Relaxed structures from a DFT study of interstitial Si in MgZnSe2 (P-4m2)

They can include metastable forms and reference structures, such as a clean host or a free molecule. Learned potentials proposed many of the starting structures, and made any amorphous part.

A periodic cell (Mg24Se48SiZn24, charge -1, atomic moments summing to 0.4 μB), relaxed in r2SCAN+rVV10:
97
Lattice="0 8.1612 11.6317 8.1612 -12.2419 0 8.1612 12.2419 0" pbc="T T T"
Mg 8.181 -8.185 0.011
Mg 0.014 0.037 0.041
Mg 12.206 0.005 0.014
Mg 8.135 8.155 0.002
Mg 8.05 0.089 0.086
Mg 7.954 3.966 0.066
Se 3.013 2.071 1.079
Si 5.361 2.158 1.094
Se 8.15 -6.108 1.506
Se 4.071 -1.989 1.517
Se 8.123 -2.018 1.539
Se 12.228 -2.045 1.527
Se 12.248 2.06 1.505
Se 4.088 6.086 1.482
Se 8.134 6.095 1.506
Se 12.221 6.152 1.489
Se 8.136 10.203 1.534
Se 7.912 -10.191 1.591
Se 8.394 2.035 1.665
Zn 6.098 -6.106 2.874
Zn 10.214 -6.121 2.857
Zn 6.091 -2.029 2.932
Zn 10.178 -2.024 2.9
Zn 6.109 6.08 2.895
Zn 10.183 6.129 2.874
Zn 6.094 10.205 2.931
Zn 10.19 10.213 2.885
Zn 10.352 2.036 2.995
Zn 14.141 2.061 3.009
Zn 1.726 2.018 3.079
Zn 6.234 1.938 3.179
Se 6.082 -4.087 4.286
Se 10.185 -4.084 4.264
Se 10.232 -0.025 4.342
Se 14.249 -0.009 4.338
Se 2.047 4.114 4.295
Se 10.236 4.128 4.298
Se 14.248 4.133 4.309
Se 6.096 8.143 4.28
Se 10.189 8.169 4.265
Se 10.181 12.203 4.348
Se 6.147 4.113 4.38
Se 6.148 -0.12 4.476
Mg 8.162 -8.094 5.772
Mg 8.14 -4.062 5.789
Mg 4.079 4.052 5.826
Mg 8.205 4.108 5.81
Mg 12.229 4.187 5.843
Mg 4.055 8.154 5.809
Mg 8.147 8.16 5.785
Mg 12.207 8.187 5.82
Mg 4.051 -0.011 5.886
Mg 8.219 -0.021 5.899
Mg 12.236 -0.01 5.893
Mg 8.137 12.225 5.852
Se 8.103 -6.1 7.314
Se 8.126 2.08 7.32
Se 12.211 2.119 7.292
Se 4.054 6.098 7.312
Se 8.205 6.135 7.316
Se 8.161 10.173 7.334
Se 8.214 14.343 7.255
Se 8.14 -2.072 7.373
Se 4.048 2.036 7.377
Se 12.218 6.191 7.388
Se 4.058 10.169 7.364
Se 12.194 10.19 7.391
Zn 6.135 6.105 8.639
Zn 6.156 14.397 8.575
Zn 6.092 -2.034 8.745
Zn 6.106 2.041 8.731
Zn 10.169 2.107 8.68
Zn 1.99 6.088 8.665
Zn 6.12 10.213 8.724
Zn 10.177 -2.057 8.754
Zn 10.177 6.188 8.77
Zn 14.267 6.176 8.75
Zn 10.158 10.209 8.777
Zn 10.162 14.256 8.759
Se 6.157 12.38 9.883
Se 10.161 0.07 10.008
Se 1.994 8.085 10.048
Se 6.135 8.11 10.017
Se 6.104 0.012 10.116
Se 2.013 4.08 10.103
Se 6.108 4.097 10.083
Se 10.188 4.118 10.108
Se 14.275 4.114 10.083
Se 14.271 8.185 10.146
Se 10.128 8.187 10.177
Se 10.084 12.24 10.161
Mg 4.137 12.267 11.447
Mg 4.08 8.175 11.541
Mg 4.066 4.128 11.613
Mg 8.139 4.113 11.625
Mg 12.239 4.075 11.625
Mg 12.182 12.258 11.607

A periodic cell (Mg24Se48SiZn24, charge +1, atomic moments summing to 0.5 μB), relaxed in r2SCAN+rVV10:
97
Lattice="0 8.1612 11.6317 8.1612 -12.2419 0 8.1612 12.2419 0" pbc="T T T"
Mg 8.14 -0.017 0.004
Mg 4.219 -4.017 0.102
Se 3.521 -1.792 1.275
Se 8.148 -10.22 1.51
Se 8.21 -6.175 1.52
Se 12.245 -2.027 1.5
Se 8.141 2.017 1.535
Se 4.053 2.111 1.512
Se 12.233 2.05 1.51
Se 8.176 6.11 1.511
Se 12.26 6.115 1.549
Se 4.105 6.154 1.516
Se 7.998 10.191 1.485
Se 8.385 -2.124 1.552
Si 6.405 -3.338 2.137
Zn 5.262 -1.321 2.798
Zn 6.152 -6.359 2.88
Zn 10.25 -6.15 2.905
Zn 14.267 1.974 2.884
Zn 2.008 2.061 2.895
Zn 10.204 2.055 2.89
Zn 6.089 2.222 2.873
Zn 10.198 6.113 2.894
Zn 6.145 6.175 2.891
Zn 6.052 10.196 2.936
Zn 10.378 -2.062 3.039
Zn 9.9 10.254 2.965
Se 10.23 8.19 4.246
Se 6.298 -4.284 4.334
Se 10.287 -4.127 4.32
Se 10.199 0.018 4.298
Se 14.264 -0.02 4.304
Se 14.29 3.957 4.324
Se 2.047 4.076 4.297
Se 10.197 4.082 4.284
Se 6.117 4.174 4.309
Se 6.157 8.174 4.306
Se 10.136 12.277 4.314
Se 6 0.231 4.364
Mg 8.147 -0.001 5.78
Mg 12.236 0.008 5.832
Mg 4.076 4.096 5.829
Mg 8.165 4.093 5.817
Mg 12.227 4.077 5.815
Mg 8.205 8.17 5.81
Mg 12.265 8.186 5.768
Mg 8.178 16.301 5.827
Mg 8.322 -4.115 5.905
Mg 3.955 0.063 5.909
Mg 4.149 8.151 5.857
Mg 8.112 12.264 5.862
Se 8.121 -2.015 7.298
Se 8.15 2.036 7.31
Se 12.247 2.045 7.339
Se 8.177 6.135 7.33
Se 12.258 6.149 7.296
Se 4.097 10.208 7.345
Se 8.162 10.197 7.348
Se 12.236 10.199 7.319
Se 8.184 -6.166 7.371
Se 4.05 2.092 7.391
Se 4.085 6.117 7.365
Se 8.172 14.292 7.384
Zn 6.106 -2.035 8.721
Zn 10.177 -1.987 8.651
Zn 6.122 2.039 8.704
Zn 10.197 2.042 8.687
Zn 6.137 6.123 8.698
Zn 10.219 6.137 8.693
Zn 14.279 6.123 8.709
Zn 6.135 10.207 8.738
Zn 10.196 10.193 8.725
Zn 6.117 14.289 8.729
Zn 2.057 6.073 8.76
Zn 10.19 14.317 8.796
Se 1.938 8.21 9.99
Se 6.121 0.004 10.092
Se 10.199 0.013 10.075
Se 6.153 4.089 10.066
Se 10.242 4.081 10.05
Se 14.289 4.09 10.095
Se 6.112 8.149 10.115
Se 10.179 8.151 10.111
Se 14.259 8.167 10.082
Se 6.122 12.245 10.11
Se 10.204 12.23 10.108
Se 2.122 4.086 10.196
Mg 3.97 8.39 11.444
Mg 8.211 3.993 11.55
Mg 8.169 -0.039 11.598
Mg 12.252 4.094 11.612
Mg 12.232 8.179 11.616
Mg 16.297 8.157 11.608
Mg 8.164 12.221 11.629
Mg 4.071 12.3 11.606
Mg 12.242 12.257 11.617
Mg 8.171 16.304 11.613

A periodic cell (Mg12Se24SiZn12, charge +1, atomic moments summing to 0.6 μB), relaxed in r2SCAN+rVV10 with forces of up to 0.12 eV/Å left:
49
Lattice="-4.0806 -8.1612 -5.8158 4.0806 -8.1612 5.8158 -8.1612 4.0806 5.8158" pbc="T T T"
Zn -2.074 -10.189 -2.864
Zn -6.14 -6.104 -2.927
Zn -2.123 -6.145 -2.899
Se -1.976 -4.098 -1.567
Se -2.072 -12.222 -1.505
Se -6.145 -8.13 -1.522
Se -2.081 -8.144 -1.504
Se -6.134 -4.087 -1.538
Mg -4.042 -4.189 -0.108
Mg -8.21 -4.134 -0.098
Mg -0.032 -12.232 0.008
Mg -4.102 -8.18 0.021
Mg -0.039 -0.003 0.014
Mg -0.085 -8.171 0.058
Mg -0.047 -4.071 0.082
Mg -8.019 -8.02 0.248
Se -4.019 -2.099 1.368
Se -8.355 -2.048 1.359
Se -0.045 -14.28 1.514
Se -4.108 -10.218 1.531
Se -0.014 -10.215 1.548
Se -4.081 -6.129 1.529
Se 0.008 -6.124 1.546
Se -8.145 -5.974 1.648
Se -0.023 -2.014 1.568
Zn -6.342 -2.448 2.429
Zn -6.104 -10.194 2.947
Zn -2.065 -10.215 2.892
Zn 2.033 -10.193 2.904
Zn -6.08 -6.186 2.924
Zn -2.033 -6.14 2.902
Zn 2.022 -6.104 2.962
Zn -2.027 -2.066 2.956
Si -4.827 -1.706 4.088
Se -6.186 -12.228 4.277
Se -6.147 -8.167 4.31
Se -2.058 -8.176 4.263
Se 2.033 -8.167 4.283
Se -2.06 -4.113 4.29
Se -6.188 -4.167 4.352
Se -6.047 0.328 4.546
Mg -4.082 -8.089 5.768
Mg -0.018 -8.137 5.754
Mg -0.027 -4.089 5.823
Mg -4.069 -3.998 5.856
Se -4.098 -6.092 7.325
Se -0.017 -6.144 7.33
Se -4.088 -1.992 7.438
Zn -2.056 -6.016 8.644

A periodic cell (Mg12Se24SiZn12), relaxed in r2SCAN+rVV10:
49
Lattice="-4.0806 -8.1612 -5.8158 4.0806 -8.1612 5.8158 -8.1612 4.0806 5.8158" pbc="T T T"
Mg -4.093 -8.057 -5.714
Zn -6.433 -6.091 -2.902
Si -3.247 -5.876 -2.172
Se -6.17 -8.152 -1.582
Se -6.236 -4.027 -1.593
Se -2.089 -12.393 -1.511
Se -2.124 -3.834 -1.421
Se -1.801 -8.764 -1.296
Mg -4.004 -7.897 -0.214
Mg -4.097 -12.154 0.049
Mg -0.081 -12.056 -0.014
Mg -8.176 -4.182 -0.035
Mg -4.224 -4.144 -0.004
Mg -0.033 -4.08 0.029
Se -7.825 -2.158 1.446
Se -0.337 -14.084 1.517
Se -4.16 -10.031 1.451
Se -8.105 -6.197 1.517
Se -0.038 -6.119 1.541
Se -4.009 -2.057 1.51
Se 0.051 -2.009 1.524
Se -4.085 -6.099 1.617
Se -0.027 -10.186 1.688
Zn -10.154 -6.398 2.833
Zn -6.122 -10.173 2.907
Zn -2.19 -10.114 2.892
Zn 2.017 -6.196 2.903
Zn -2 -2.038 2.887
Zn 2.007 -10.048 2.97
Zn -6.103 -6.146 2.974
Zn -2.053 -6.102 2.97
Zn -9.509 -2.802 2.957
Zn -5.911 -2.047 2.989
Se -6.181 -12.195 4.343
Se -2.115 -8.132 4.344
Se -6.056 -4.093 4.342
Se -2.009 -4.043 4.296
Se -6.148 -0.006 4.336
Se -6.163 -8.173 4.368
Se 2.019 -8.102 4.402
Mg -4.011 -4.108 5.843
Mg -4.065 -0.069 5.813
Mg -4.137 -8.186 5.904
Mg -0.075 -8.153 5.855
Mg -8.005 -4.136 5.963
Se -0.239 -6.077 7.327
Se -4.166 -6.123 7.391
Se -4.099 -2.078 7.366
Zn -2.175 -6.102 8.809

A periodic cell (Mg24Se48SiZn24), relaxed in r2SCAN+rVV10:
97
Lattice="0 8.1612 11.6317 8.1612 -12.2419 0 8.1612 12.2419 0" pbc="T T T"
Mg 8.205 -8.154 0.024
Mg 8.153 -0.018 0.03
Mg 12.23 -0.024 0.018
Mg 12.295 4.05 0.029
Mg 8.068 -4.063 0.073
Mg 12.043 -4.127 0.07
Mg 8.313 3.949 0.13
Se 4.099 2.184 1.404
Se 8.168 -10.195 1.537
Se 4.078 -2.035 1.461
Se 8.083 6.113 1.46
Se 12.228 6.115 1.516
Se 8.103 10.205 1.496
Se 8.147 -6.123 1.566
Se 8.167 -2.032 1.593
Se 12.163 -2.037 1.573
Se 8.23 1.945 1.649
Se 12.264 2.015 1.558
Se 4.014 6.121 1.635
Zn 2.11 2.075 2.828
Zn 10.153 6.128 2.828
Zn 10.192 10.193 2.797
Zn 6.096 -6.118 2.927
Zn 6.086 -2.03 2.888
Zn 6.074 2.047 2.858
Zn 14.304 2.036 2.933
Zn 6.081 6.126 2.929
Zn 6.061 10.208 2.899
Zn 10.155 -6.136 3.001
Zn 10.194 -1.996 3.007
Zn 10.27 2.003 3
Se 2.116 -0.018 4.157
Se 10.169 8.164 4.201
Se 6.083 -4.068 4.284
Se 10.172 -4.066 4.337
Se 6.103 0.009 4.256
Se 14.274 -0.002 4.322
Se 2.004 4.042 4.318
Se 6.106 4.073 4.271
Se 10.187 4.114 4.264
Se 14.256 4.08 4.318
Se 6.1 8.171 4.291
Se 10.279 0.015 4.433
Mg 8.259 12.07 5.658
Mg 8.12 -4.075 5.81
Mg 4.072 0.015 5.776
Mg 8.138 -0.014 5.792
Mg 4.069 4.087 5.791
Mg 8.144 4.062 5.78
Mg 12.203 4.196 5.804
Mg 8.164 8.09 5.757
Mg 4.064 8.167 5.826
Mg 12.174 8.243 5.754
Mg 8.127 16.285 5.84
Mg 12.323 0.059 5.975
Se 8.494 14.111 7.133
Se 8.121 -6.127 7.323
Se 8.166 -2.038 7.329
Se 4.158 2.045 7.309
Se 8.09 2.028 7.293
Se 4.044 6.105 7.331
Se 8.122 6.083 7.317
Se 12.145 6.235 7.308
Se 8.22 10.111 7.284
Se 12.244 10.245 7.323
Se 12.124 2.22 7.436
Se 4.115 10.182 7.383
Zn 14.214 6.414 8.583
Zn 10.196 -2.042 8.733
Zn 6.128 -1.942 8.696
Zn 6.131 2.018 8.737
Zn 10.026 2.07 8.75
Zn 6.087 5.97 8.699
Zn 2.009 6.125 8.712
Zn 10.124 6.157 8.746
Zn 6.196 9.85 8.658
Zn 10.219 10.196 8.722
Zn 10.361 14.253 8.725
Zn 6.949 13.608 8.841
Si 13.268 2.437 9.625
Se 6.16 0.025 10.134
Se 10.202 0.011 10.081
Se 6.061 4.005 10.136
Se 10.046 4.125 10.119
Se 6.126 7.931 10.129
Se 2.026 8.155 10.102
Se 10.187 8.182 10.126
Se 14.261 8.311 10.105
Se 10.268 12.23 10.121
Se 10.11 16.299 10.071
Se 14.063 4.618 10.237
Se 6.369 11.651 10.243
Mg 4.218 12.515 11.419
Mg 8.143 -4.058 11.622
Mg 3.994 4.068 11.606
Mg 4.077 8.222 11.625
Mg 8.042 16.338 11.575

A periodic cell (Mg12Se24SiZn12, charge +1, atomic moments summing to 0.5 μB), relaxed in r2SCAN+rVV10:
49
Lattice="-4.0806 -8.1612 -5.8158 4.0806 -8.1612 5.8158 -8.1612 4.0806 5.8158" pbc="T T T"
Zn -2 -10.457 -2.85
Zn -6.398 -6.163 -2.763
Se -2.053 -12.411 -1.451
Se -2.212 -8.369 -1.454
Se -6.216 -8.23 -1.493
Se -6.272 -4.104 -1.468
Se -2.036 -3.911 -1.491
Mg -0.083 -0.101 -0.06
Mg -4.176 -4.147 -0.032
Mg -4.254 -8.211 0.091
Mg -8.361 -4.031 0.126
Se -7.588 -1.831 1.272
Se 0 -6.147 1.44
Se -4.131 -10.27 1.541
Se -0.083 -10.264 1.468
Se -4.097 -6.143 1.528
Se -3.922 -2.106 1.48
Se -0.282 -14.414 1.607
Se -8.163 -6.121 1.593
Se 0.049 -2.07 1.582
Si -10.522 -3.347 2.172
Zn 1.955 -10.102 2.814
Zn -2.005 -6.105 2.832
Zn -9.333 -1.352 2.787
Zn -2.099 -10.264 2.908
Zn -6.171 -10.243 2.892
Zn 2.008 -6.181 2.868
Zn -6.111 -6.145 2.937
Zn -1.977 -2.099 2.939
Zn -5.831 -2.011 2.967
Se -1.971 -8.155 4.152
Se -6.205 -12.271 4.263
Se -6.135 -8.212 4.3
Se 1.964 -8.171 4.262
Se -6.14 -4.069 4.262
Se -2.049 -4.132 4.287
Se -6.133 0.018 4.297
Mg -3.988 -7.988 5.614
Mg -8.143 -8.268 5.839
Mg -0.048 -8.209 5.813
Mg -8.18 -4.123 5.772
Mg -4.1 -4.053 5.791
Mg -0.049 -4.141 5.833
Mg -8.139 0.024 5.842
Mg -4.139 0.017 5.871
Se -0.126 -6.18 7.337
Se -4.156 -6.1 7.295
Se -4.122 -2.044 7.332
Zn -2.143 -6.132 8.696

A periodic cell (Mg12Se24SiZn12, charge +4), relaxed in HSE06 with forces of up to 0.17 eV/Å left:
49
Lattice="-4.0806 -8.1612 -5.8158 4.0806 -8.1612 5.8158 -8.1612 4.0806 5.8158" pbc="T T T"
Si -4.086 -8.174 -5.6
Zn -6.211 -6.187 -2.789
Se -6.088 -8.194 -1.455
Se -6.141 -4.12 -1.511
Se -2.067 -12.132 -1.411
Se -2.031 -8.167 -1.41
Se -2.078 -4.207 -1.45
Mg -8.155 -8.077 -0.049
Mg -0.039 -4.086 0.035
Mg -0.022 -12.26 0.068
Mg -4.138 -12.19 0.068
Mg -4.068 -8.171 0.095
Mg 0.026 -8.175 0.081
Mg -4.136 -4.134 0.051
Mg -8.031 -4.102 0.16
Se -0.005 -14.467 1.525
Se -4.105 -2.069 1.528
Se -8.161 -2.009 1.538
Se 0.009 -1.885 1.509
Se -4.073 -10.211 1.633
Se -0.002 -10.226 1.609
Se -8.157 -6.168 1.573
Se -4.078 -6.136 1.58
Se 0.025 -6.113 1.582
Zn 1.985 -10.507 2.902
Zn -6.055 -9.846 2.887
Zn -6.101 -6.084 2.928
Zn -2.048 -6.11 2.921
Zn 1.983 -5.81 2.912
Zn -6.129 -2.096 2.908
Zn -2.148 -1.985 2.938
Zn -2.027 -10.201 3.014
Zn -10.099 -6.036 3.007
Zn -10.097 -2.147 2.986
Se -1.96 -4.039 4.239
Se -1.949 -8.13 4.317
Se -6.18 -4.081 4.31
Se -6.143 -8.051 4.418
Se -6.159 -0.112 4.379
Se -6.304 -12.253 4.646
Se 2.226 -8.173 4.6
Mg -4.057 -4.061 5.577
Mg -4.012 -8.243 5.74
Mg -0.08 -8.14 5.987
Se -4.08 -6.118 7.329
Se -0.033 -6.06 7.418
Se -4.073 -2.024 7.351
Zn -2.007 -6.426 8.724
Mg -4.054 -4.074 8.734

A periodic cell (Mg12Se24SiZn12, charge +3, net moment 1 μB), relaxed in HSE06 with forces of up to 0.13 eV/Å left:
49
Lattice="-4.0806 -8.1612 -5.8158 4.0806 -8.1612 5.8158 -8.1612 4.0806 5.8158" pbc="T T T"
Si -4.087 -8.154 -5.588
Zn -6.173 -6.168 -2.787
Se -2.059 -12.207 -1.46
Se -6.109 -4.1 -1.497
Se -2.059 -4.125 -1.468
Se -6.105 -8.184 -1.44
Se -2.035 -8.166 -1.421
Mg -0.025 -12.298 0.041
Mg -4.103 -12.214 0.05
Mg -8.157 -8.119 0.009
Mg -0.02 -4.028 0.022
Mg -4.072 -8.16 0.086
Mg 0.018 -8.167 0.065
Mg -4.098 -4.113 0.057
Mg -8.013 -4.088 0.158
Se -0.046 -10.247 1.536
Se -0.034 -6.079 1.518
Se 0.027 -14.408 1.596
Se -4.059 -10.212 1.587
Se -8.159 -6.156 1.578
Se -4.094 -6.127 1.576
Se -4.089 -2.061 1.552
Se -8.151 -2.005 1.56
Se 0.027 -1.91 1.569
Zn 1.908 -10.367 2.918
Zn -6.111 -6.109 2.94
Zn -2.059 -6.113 2.919
Zn 1.899 -5.97 2.928
Zn -6.116 -2.07 2.936
Zn -2.036 -10.202 2.982
Zn -6 -10.036 2.973
Zn -10.108 -6.069 3.022
Zn -10.095 -2.1 3.019
Zn -2.118 -1.997 2.967
Se 1.965 -8.173 4.343
Se -2.019 -8.139 4.315
Se -6.159 -4.084 4.32
Se -1.98 -4.059 4.271
Se -6.141 -8.11 4.387
Se -6.131 -0.056 4.368
Se -6.109 -12.244 4.468
Mg -4.06 -4.075 5.654
Mg -4.053 -8.208 5.791
Mg -0.108 -8.168 5.943
Se -4.063 -6.11 7.379
Se 0.027 -6.096 7.379
Se -4.073 -2.054 7.392
Zn -1.917 -6.278 8.786
Mg -4.084 -4.085 8.831

A periodic cell (Mg12Se24SiZn12, charge +2), relaxed in HSE06:
49
Lattice="-4.0806 -8.1612 -5.8158 4.0806 -8.1612 5.8158 -8.1612 4.0806 5.8158" pbc="T T T"
Zn -6.188 -6.146 -2.851
Se -2.053 -8.14 -1.602
Se -6.158 -8.159 -1.486
Se -6.111 -4.079 -1.546
Se -2.048 -12.455 -1.391
Se -2.05 -3.855 -1.384
Mg -8.165 -4.099 -0.076
Mg -4.141 -8.172 0.014
Mg -4.147 -4.07 0.059
Se -4.095 -10.202 1.504
Se -0.058 -10.229 1.46
Se -4.088 -6.138 1.506
Se -0.053 -6.091 1.46
Se -4.086 -2.019 1.538
Se 0.076 -14.393 1.62
Se -8.173 -6.12 1.56
Se -8.157 -2.067 1.554
Se 0.06 -1.889 1.614
Si -10.399 -4.058 1.761
Zn -6.14 -10.206 2.869
Zn -2.069 -10.19 2.892
Zn -6.08 -6.144 2.936
Zn -2.06 -6.131 2.9
Zn -6.081 -2.035 2.958
Zn -2.111 -2.023 2.975
Zn -10.08 -6.478 3.05
Zn -10.051 -1.669 3.065
Se 1.862 -8.163 4.212
Se -6.168 -12.255 4.263
Se -6.128 -8.196 4.279
Se -2.083 -8.166 4.274
Se -6.1 -4.095 4.277
Se -2.036 -4.087 4.271
Se -6.135 0.016 4.304
Mg 3.91 -8.146 5.571
Mg -8.095 -8.226 5.837
Mg -4.101 -8.173 5.795
Mg -0.094 -8.154 5.83
Mg -8.089 -4.078 5.804
Mg -4.065 -4.099 5.803
Mg -4.121 -0.018 5.832
Mg -0.067 -4.095 5.859
Mg -8.103 0.085 5.86
Se -4.095 -6.145 7.313
Se -4.101 -2.059 7.318
Se -0.007 -6.132 7.351
Zn -6.162 -6.073 8.616
Zn -6.167 -2.09 8.623
Zn -2.065 -6.143 8.697

A periodic cell (Mg12Se24SiZn12, charge +1, net moment 1 μB), relaxed in HSE06:
49
Lattice="-4.0806 -8.1612 -5.8158 4.0806 -8.1612 5.8158 -8.1612 4.0806 5.8158" pbc="T T T"
Zn -6.225 -6.012 -2.898
Zn -2.088 -5.842 -2.864
Se -6.147 -8.128 -1.619
Se -1.988 -12.431 -1.453
Se -2.233 -7.936 -1.471
Se -6.262 -4.028 -1.466
Se -2.105 -3.902 -1.444
Mg -0.066 -16.183 -0.083
Mg -4.121 -12.168 -0.019
Mg -0.045 -8.138 -0.035
Mg -4.197 -4.032 0.005
Mg -0.021 -3.99 0.003
Mg -4.281 -8.101 0.072
Mg -8.336 -4.117 0.099
Se -7.65 -6.301 1.319
Se -4.088 -10.162 1.507
Se -0.061 -10.161 1.49
Se -3.947 -6.059 1.517
Se 0.026 -6.072 1.456
Se -4.209 -2 1.522
Se -0.212 -1.899 1.539
Se -0.058 -14.239 1.59
Se -8.229 -2.048 1.587
Si -10.504 -4.714 2.125
Zn -9.417 -6.763 2.829
Zn -6.113 -10.212 2.889
Zn -2.068 -10.187 2.93
Zn 1.996 -10.139 2.857
Zn -1.945 -6.109 2.913
Zn -6.195 -2.016 2.948
Zn -2.242 -2.034 2.942
Zn -5.852 -6.144 3.007
Se -6.18 -12.245 4.256
Se -6.097 -8.195 4.316
Se 1.969 -8.153 4.274
Se -2.048 -8.137 4.287
Se -6.155 -4.084 4.299
Se -2.062 -4.064 4.285
Se -6.172 0.049 4.299
Mg -4.072 -0.148 5.676
Mg -4.06 -8.21 5.831
Mg -0.039 -8.123 5.826
Mg -4.101 -4.126 5.806
Mg -8.095 -8.161 5.877
Se -4.125 -6.153 7.314
Se -0.048 -6.059 7.297
Se -4.066 -2.077 7.304
Zn -6.111 -2.141 8.639
Zn -2.083 -6.099 8.675

A periodic cell (Mg12Se24SiZn12), relaxed in HSE06 with forces of up to 0.12 eV/Å left:
49
Lattice="-4.0806 -8.1612 -5.8158 4.0806 -8.1612 5.8158 -8.1612 4.0806 5.8158" pbc="T T T"
Se -4.248 -6.329 -4.169
Zn -6.365 -6.184 -2.908
Si -3.054 -6.544 -1.999
Se -6.233 -8.243 -1.558
Se -6.178 -4.133 -1.571
Se -1.888 -3.638 -1.531
Se -2.031 -12.37 -1.422
Se -2.284 -8.705 -1.307
Mg -3.995 -4.459 -0.276
Mg -0.116 -8.199 -0.039
Mg -8.176 -4.085 -0.014
Mg -0.058 -0.116 0.006
Mg -4.314 -8.156 0.112
Mg -0.008 -12.366 0.157
Se -7.745 -1.903 1.233
Se -3.954 -2.266 1.336
Se -0.054 -6.123 1.43
Se -0.061 -10.22 1.506
Se -8.16 -6.119 1.523
Se -4.21 -10.248 1.586
Se -4.156 -6.148 1.643
Se 0.047 -2.101 1.564
Zn -5.854 -2.058 2.817
Zn -2.049 -2.111 2.85
Zn -2.122 -10.234 2.887
Zn -10.164 -6.393 2.871
Zn -2.043 -6.113 2.878
Zn 1.967 -6.106 2.87
Zn -9.361 -1.531 2.875
Zn -6.214 -10.229 2.971
Zn -6.18 -6.12 2.998
Se -2 -8.165 4.208
Se -6.113 -0.032 4.222
Se -6.178 -12.274 4.34
Se 1.999 -8.05 4.309
Se -2.058 -4.099 4.281
Se -6.216 -4.022 4.282
Se -6.205 -8.185 4.365
Mg -4.039 -7.985 5.661
Mg -4.125 -3.988 5.749
Mg -0.038 -8.276 5.816
Mg -0.052 -4.083 5.833
Mg -8.103 0.034 5.796
Mg -4.134 0.007 5.809
Se -0.153 -6.183 7.273
Se -4.12 -6.017 7.254
Se -4.139 -2.011 7.342
Zn -6.158 -5.849 8.609
Zn -2.132 -6.113 8.704

A periodic cell (Mg12Se24SiZn12, charge -1, net moment 1 μB), relaxed in HSE06:
49
Lattice="-4.0806 -8.1612 -5.8158 4.0806 -8.1612 5.8158 -8.1612 4.0806 5.8158" pbc="T T T"
Zn -6.006 -6.082 -3.001
Zn -2.054 -10.168 -2.904
Se -2 -12.226 -1.582
Se -6.164 -4.05 -1.622
Se -6.277 -8.056 -1.539
Se -2.063 -8.137 -1.516
Se -2.113 -4.139 -1.505
Mg -4.089 -12.086 -0.176
Mg -4.162 -8.07 -0.092
Mg -8.228 -4.055 -0.146
Mg -4.169 -4.025 -0.058
Mg -0.03 -12.174 0.04
Mg -0.063 -8.223 0.078
Mg -0.281 -4.152 0.252
Se 0.084 -14.323 1.441
Se -4.111 -10.102 1.408
Se -8.214 -2.042 1.429
Se -4.134 -6.067 1.478
Se -8.222 -6.028 1.468
Se -4.134 -1.99 1.482
Se 0.096 -10.216 1.571
Se -0.088 -6.22 1.69
Se -0.092 -2.006 1.658
Zn -1.998 -10.184 2.72
Zn -6.202 -2.266 2.742
Zn -6.139 -9.946 2.798
Zn -6.178 -6.117 2.848
Zn -10.188 -2.054 2.894
Zn -2.153 -6.151 2.973
Zn -2.144 -1.968 2.963
Se -6.107 -11.927 4.139
Se -2.098 -8.226 4.268
Se 2.133 -8.21 4.266
Se -6.155 -8.052 4.294
Se -6.213 -4.169 4.282
Se -2.148 -4.041 4.278
Si -6.653 1.466 4.443
Se -6.399 -0.859 4.725
Mg 0.025 -8.19 5.66
Mg -4.287 0.124 5.745
Mg -4.105 -8.119 5.791
Mg -4.181 -3.968 5.795
Mg -8.052 3.98 5.755
Se 0.296 -6.034 7.003
Se -3.877 -6.037 7.177
Se -4.099 -1.92 7.286
Zn -1.622 -5.817 8.36
Zn -6.088 -2.07 8.722
Zn -4.88 -6.24 9.418

A periodic cell (Mg12Se24SiZn12, charge -2), relaxed in HSE06:
49
Lattice="-4.0806 -8.1612 -5.8158 4.0806 -8.1612 5.8158 -8.1612 4.0806 5.8158" pbc="T T T"
Zn -4.597 -6.028 -2.164
Se -2.18 -8.58 -1.617
Se -6.082 -4.091 -1.573
Se -6.052 -8.086 -1.51
Se -2.105 -12.331 -1.446
Si -2.347 -5.709 -1.166
Se -2.263 -3.242 -1.187
Mg -8.164 -4.267 -0.181
Mg -0.326 -7.905 -0.098
Mg -0.263 -4.308 -0.052
Mg -4.031 -8.016 0.049
Mg -0.075 -12.267 0.056
Mg -4.221 -4.086 0.19
Se 0.039 -14.462 1.26
Se -7.977 -2.192 1.271
Se -0.146 -10.085 1.365
Se -4.107 -10.161 1.531
Se -8.197 -6.219 1.467
Se -0.055 -2.229 1.479
Se -0.002 -6.139 1.689
Se -4.103 -1.998 1.676
Se -4.213 -6.102 1.786
Zn -10.034 -2.295 2.505
Zn 1.865 -9.989 2.694
Zn -10.268 -6.416 2.792
Zn -6.155 -10.23 2.875
Zn -2.058 -10.195 2.915
Zn -6.278 -6.125 3.04
Zn -2.073 -6.082 3.012
Zn 2.069 -6.107 2.951
Zn -6.161 -2.031 2.961
Zn -1.987 -1.975 2.967
Se -6.184 -12.319 4.207
Se -6.234 -8.221 4.324
Se -2.045 -8.174 4.33
Se 1.977 -8.107 4.271
Se -6.289 0.005 4.32
Se -6.311 -4.046 4.376
Se -2.087 -4.025 4.369
Mg -4.094 -0.031 5.679
Mg -8.22 3.836 5.722
Mg -4.133 -8.21 5.75
Mg -4.188 -4.091 5.788
Mg -0.017 -8.149 5.897
Mg -0.072 -4.145 5.933
Se -4.195 -6.162 7.262
Se -4.116 -2.033 7.289
Se 0.008 -6.158 7.407
Zn -2.071 -6.19 8.584
